Computed values

| Compound | Symmetry | Theory | Computed band gap E<sub>g</sub> [eV] |
|---|---|---|---|
| YScZnAg | P4mm | HSE06 hybrid DFT | 0.00 |